Computed values

double perovskite Ba2InSbO6
functional: r2SCAN
incompressibility: 149 GPa